Simulation summary

formula  case  theory  nearest nonbonded approach of adsorbate H to surface F [Å]
NiCp2 adsorbed on fluorinated α-Al2O3(0001), with 15.3 bridging F per nm²  adsorbed without dissociation, 0.73/nm²  r²SCAN+rVV10  2.59